At the ωB97M-V//ωB97X-D3(BJ) level, gaseous Ru(MeCp)H (name: hydrido(methylcyclopentadienyl)ruthenium) (remark: not checked against measurements) shows an IE_v of 7.25 eV, an adiabatic ionization energy of 6.94 eV and a vertical electron affinity EA_v of 0.27 eV. According to scalar-relativistic r2SCAN, the N + Mo system (two neutral atoms in free space) (lowest electronic state found, interaction energy divided by the bare nuclear Coulomb repulsion) (remark: not checked against measurements) has a screening function at r = 0.45 Å of 0.0876, a screening function at r = 0.5 Å of 0.0723, a screening function at r = 0.6 Å of 0.0495, a screening function at r = 0.7 Å of 0.0330, a screening function at r = 0.8 Å of 0.0210 and a screening function at r = 0.9 Å of 0.0129. At the r2SCAN meta-GGA level, w-AlN with 25% La on the cation sublattice, ordered as complete columns parallel to c (σ = 0, Al$_{36}$La$_{12}$N$_{48}$ supercell, monodomain) (remark: not checked against measurements) shows an elastic modulus C11 of 246 GPa, an elastic modulus C12 of 122 GPa, an elastic modulus C13 of 79 GPa, an elastic modulus C33 of 316 GPa and an elastic modulus C44 of 73 GPa. At the r2SCAN+rVV10 level, an F atom (bonded to Si of the surface) of reacted F2 (split into F (on N) and F (on Si)) on β-Si3N4(0001) with 6.0 F and 6.0 NH per nm² (surface coverage 0.67 nm⁻²) (remark: other products may be lower) shows a fluorine–silicon bond distance to the surface of 1.59 Å and a perpendicular height above the outermost heavy atom of the adsorbate-free substrate of 1.1 Å. At the ωB97M-V/SMD//B3LYP-D4 with 12 explicit outer waters level, the aqueous half-reaction [Cu(NH2OH)(H2O)5]²⁺ + e⁻ ⇌ [Cu(NH2OH)(H2O)3]⁺ + 2 H2O (ligand, in any protonation state: hydroxylamine) (remark: the method's mean absolute error on like measurements is 0.19 V) shows an E⁰ vs. standard hydrogen electrode of 0.29 V. At the RPBE + harmonic transition-state theory on rescaled r2SCAN geometries and vibrations level, migration of the H interstitial in MoN (Pnma) (over-barrier hopping only, along [010], where diffusion is fastest) (remark: not checked against measurements; most of the impurity would be trapped at vacancies, so a measured diffusivity would be lower) shows a log10 of the diffusion coefficient in m²/s at 100 °C of -16.1, a log10 of the diffusion coefficient in m²/s at 400 °C of -11.5, a log10 of the diffusion coefficient in m²/s at 800 °C of -9.4, a diffusion activation energy Q (from the slope of the Arrhenius plot at 400 °C) of 0.76 eV and a common logarithm of the diffusion frequency factor D₀ in m²/s at 400 °C of -5.8. According to r2SCAN+rVV10, the reaction O-H* + Mo(PhEt)2 → O-Mo(PhEt)(PhEt·H)* (Mo(PhEt)2 = bis(ethylbenzene)molybdenum) at a full inhibitor layer of bis(dimethylamino)dimethylsilane (bound by SiMe2(NMe2)2 + H* → SiC4H12N* + C2H7N; 2.1 per nm²) on amorphous SiO2 with 4.1 OH per nm² (1.45 nm² cell) (remark: one patch of a glass that a learned potential made; the slab has a lower form) has a reacting H···C separation at the transition state of 1.43 Å, a reacting Mo···O separation at the transition state of 2.34 Å, a reacting O···H separation at the transition state of 1.19 Å and a reacting Mo···C separation at the transition state of 3.03 Å. At the DFT-LDA level, the P42/nmc tetragonal modification of Hf$_{0.5}$Zr$_{0.5}$O$_{2}$ (in-plane lattice fixed to the polar phase's (001) plane at +1% biaxial strain, most stable orientation of this phase, one Hf$_{16}$Zr$_{16}$O$_{64}$ special quasirandom structure) (remark: the same calculation in r2SCAN+rVV10 missed its lab check) shows an energy referenced to the polar Pca21 film of 57.1 meV per formula unit. According to r2SCAN+rVV10, an O atom (bonded to H and C; donating an H bond to F, donating an H bond to O) of intact adsorbed hexafluoroacetylacetone (enol) on fluorinated monoclinic HfO2(-111), with 18.3 F per nm² (coverage 0.76 per nm²) (remark: the surface is metastable, as it has a lower form; a bond of the surface opens) has an O–H bond length of 0.99 Å, an O–C bond length of 1.29 Å, a H···F distance of the donated hydrogen bond of 1.71 Å, a H···O distance of the donated hydrogen bond of 2.29 Å and a perpendicular height above the outermost heavy atom of the adsorbate-free substrate of 1.2 Å. According to ωB97M-V/SMD//B3LYP-D4, the breaking of the Sn-O bond in a cluster model of SnO$_{2}$, Sn(OH)$_{3}$-OSn(OH)$_{3}$, on reaction with HF in the aqueous phase (3 extra explicit H2O, [etchant] = 1 M, incoming ligand coordinates to the metal first) (remark: this method missed its lab check; the change with temperature is unreliable; the metal has fewer neighbors than in many solids, so may react far more easily than its film; the metal may hold too few waters; ωB97M-V's barriers on metals are below measured ones; forms with a further bridge, which can be much lower, were left out) has a Gibbs free energy barrier at 80 °C (largest rise from the reactants or any preceding minimum) of 49.8 kJ/mol and a decadic logarithm of the Eyring–Polanyi rate per bond in s⁻¹ at 80 °C with etchant at 1 mol dm⁻³ of 5.5. According to r2SCAN with semicore states, an In atom (bonded to 5 O at 2.02 to 2.34 Å) in amorphous In-Ga oxide (In:Ga = 3:1) (defect-free, quenched sample 2) (remark: such values missed their lab check, which had only other elements; a learned potential made the glass) has a quadrupole coupling constant C_Q of ¹¹⁵In of 391 MHz. According to r2SCAN+rVV10, an inhibitor layer of benzoic acid (bound by PhCOOH → C7H5O2* + ½ H2) on bare W(110) slab (1.48 nm² surface unit cell, packing density 0.7 molecules/nm²) has a mean O–W bond distance between adsorbate and surface of 2.03 Å, a mean C–W bond distance between adsorbate and surface of 2.46 Å, a mean Bader charge summed over the atoms of a molecule's largest adsorbed fragment of -2.16 e and an inhibitor-induced change in the dipole moment of the cell, relative to the uninhibited surface, positive if its positive end points away from the surface of 0.35 e Å. According to PBE0-D3(BJ), the gas-phase reaction V(NiPr2)4 → V(NHiPr)(NiPr2)3 + propene (remark: not checked against measurements) has a ΔrH(298 K) of 29.6 kJ/mol and a ΔS$_{rxn}$ at 298 K and 1 bar of 206 J/(mol K). At the ωB97M-V//ωB97X-D3(BJ) level, the gas-phase oxidative addition Ir(C2H4)Cp + SiH2Cl2 → IrH(SiHCl2)(C2H4)Cp (remark: this method missed its lab check on transition metals' reaction enthalpies) shows a reaction enthalpy ΔH$_{r}$ (298 K) of -274.0 kJ/mol, a Gibbs free energy change for the reaction at 100 °C and 1 bar of -205.6 kJ/mol, a Gibbs free energy change for the reaction at 200 °C and 1 bar of -186.6 kJ/mol, a Gibbs free energy change for the reaction at 300 °C and 1 bar of -167.7 kJ/mol and a Gibbs free energy change for the reaction at 400 °C and 1 bar of -148.9 kJ/mol. At the r2SCAN+rVV10 level, the reaction hexyne → C6H10* (in which its C bonds to the surface's O; hexyne = 3-hexyne) on hydroxylated m-ZrO$_{2}$($\bar{1}$11) surface (4.5 bridging OH/nm²) (simulation cell cross-section 1.33 nm²) (remark: not checked against measurements) shows a ΔE, separated reactants → adsorbed products of -0.48 eV. At the HSE06 on r2SCAN geometries level, an O vacancy (charge +1; the missing O was bonded to 1 In, 1 Ga and 2 Zn; nearest metals Ga at 1.8 Å, In at 2.1 Å, Zn at 2.3 Å, Zn at 2.5 Å and In at 3.6 Å) in InGaZnO$_{4}$ quenched into the amorphous state at 270 K ps⁻¹ (remark: not checked against measurements; a learned potential made the glass; this form is never the stable one in HSE06) shows an rms width of the whole ESR spectrum from In, Ga and H hyperfine coupling of 93.5 mT, an rms width of the whole ESR spectrum from In, Ga and H hyperfine coupling with the dominant nucleus omitted of 56.0 mT and a participation ratio P of the spin distribution (~170-atom cell, whole cell = 1) of 0.048. According to DFT-LDA, defective monoclinic Hf$_{0.25}$Zr$_{0.75}$O$_{2}$ (P21/c) containing non-charge-compensated O vacancies, 1.56% of O sites (0 GPa, Zr$_{24}$Hf$_{8}$O$_{63}$ quasirandom supercell, single configuration) (remark: not checked against measurements) has an orientationally averaged static dielectric constant, clamped cell of 19.1, an average high-frequency dielectric constant ε$_{∞}$ of 5.45, a smallest principal value of ε$_{r}$^S (static) of 15.4, an intermediate principal component of the static permittivity tensor (clamped) of 19.9 and a largest principal static dielectric constant at fixed strain of 21.9. According to LAK on r2SCAN geometries, InGaZnO$_{4}$:Ge (R3m, 11.1% substitution on the Ga site, [Ge] = 1.4×10²¹ cm⁻³) (Ga and Zn ordered into separate layers, periodic impurities in the neutral charge state, lattice vectors from r2SCAN before doping, SOC off) (remark: not checked against measurements) has an E$_{F}$ − E$_{C}$ of 1.310 eV. At the DFT (PBEsol) level, In on Ni's site in B2 NiAl (Pm-3m) (remark: not checked against measurements) shows a principal value of the isotropic elastic dipole tensor, P (positive = expansive) of 14.6 eV. At the transition-state theory on HSE06-D3(BJ)//r2SCAN+rVV10 with a ωB97M-V cluster correction level, the etch step (*Ge)3Ge(OH) + HF(g) → (*Ge)2GeF(OH) + *GeH (HF breaking the Ge-Ge back bond) on Ge(111), with one H on each top Ge atom (1.25 nm² cell) (remark: r2SCAN+rVV10 missed its lab check on barriers; a structure isn't fully relaxed) shows a log10 of the elementary-step rate per free surface site in s⁻¹ from the gas at p = 1 Torr and T = 25 °C of -27.0, a log10 of the elementary-step rate per free surface site in s⁻¹ from the gas at p = 1 Torr and T = 250 °C of -14.1 and a log10 of the elementary-step rate per free surface site in s⁻¹ from the gas at p = 1 Torr and T = 600 °C of -7.1. According to HSE06 on r2SCAN+rVV10 geometries, zinc and silicon co-doped AlN, hexagonal BN-like polymorph with planarity enforced, 12.5% and 12.5% of cation sites respectively (0 GPa, Al$_{36}$Zn$_{6}$Si$_{6}$N$_{48}$ quasirandom supercell, single configuration) (remark: not checked against measurements) has a valence band top measured from that of the wurtzite phase, using anion alignment of 0.91 eV and a shift of the conduction band minimum from its wurtzite-phase value, referenced to the anions of 0.31 eV. According to B2GP-PLYP-D3(BJ)//ωB97X-D3(BJ), the O-loss channel forming MnCl$_{2}$⁻ in DEA to gaseous MnOCl$_{2}$ (remark: not checked against measurements; spin-contaminated) has a reaction threshold energy from thermochemistry at 0 K of 0.31 eV. According to optB88-vdW//r2SCAN+rVV10, the reaction SiMe3(NMe2) → SiMe3* + NMe2* (SiMe3(NMe2) = (dimethylamino)trimethylsilane) on (2×2) oxygen-covered Ru(0001) surface (¼ ML in threefold hcp sites) (simulation cell cross-section 1.01 nm²) (remark: not checked against measurements) has a reaction energy from the separated reactants to the adsorbed products, with the surface annealed of -1.94 eV. At the ωB97M-V//r2SCAN+rVV10 level, SiMe3Cl adsorbed on AlN(0001), with NH2 on three in four of the top Al atoms and NH3 on the rest (molecular adsorption, coverage 1.00 nm⁻²) (remark: not checked against measurements; the slab has an unscreened polarization field) shows an adsorbate binding energy E$_{b}$ (more negative = stronger binding) of -0.46 eV.